Computed values

crystal	case	method	remark	result
vacuum-separated ZrO₂ (010) slab containing 6 cation layers and constructed from the monoclinic structure (space group P21/c)	O → 2 F substitution, 2 per 27 Å² on each side	r2SCAN+rVV10	not checked against measurements	mean Bader charge of the cations in cation layer 1, counted inward from the surface and averaged over the two faces 2.76 e; mean Bader charge of the cations in cation layer 2, counted inward from the surface and averaged over the two faces 2.67 e; mean Bader charge of the cations in cation layer 3, counted inward from the surface and averaged over the two faces 2.67 e
unsupported 6-cation-layer (001) slab cleaved from ferroelectric o-Hf₀.₅Zr₀.₅O₂ (Pca21)	polarization along the c axis, alternating Hf/Zr layers, per 26 Å² surface cell: 3 adsorbed H₂O per side, 1 H⁺ moved from the positive to the negative side	r2SCAN+rVV10	not checked against measurements	avg. cation Bader charge, cation layer no. 1 from positive polar face 2.68 e; avg. cation Bader charge, cation layer no. 2 from positive polar face 2.67 e; avg. cation Bader charge, cation layer no. 3 from positive polar face 2.67 e; avg. cation Bader charge, cation layer no. 4 from positive polar face 2.67 e; avg. cation Bader charge, cation layer no. 5 from positive polar face 2.67 e; avg. cation Bader charge, cation layer no. 6 from positive polar face 2.69 e
unsupported 8-cation-layer (011) slab cleaved from ferroelectric o-HfO₂ (Pca21)	polar axis: c, adsorbed NH₃: 1 per face, cell area: 37 Å²	r2SCAN+rVV10	not checked against measurements; it may have no barrier to the lower form; only metastable	avg. cation Bader charge, cation layer no. 1 from positive polar face 2.59 e; avg. cation Bader charge, cation layer no. 2 from positive polar face 2.66 e; avg. cation Bader charge, cation layer no. 3 from positive polar face 2.65 e; avg. cation Bader charge, cation layer no. 4 from positive polar face 2.66 e; avg. cation Bader charge, cation layer no. 5 from positive polar face 2.66 e; avg. cation Bader charge, cation layer no. 6 from positive polar face 2.66 e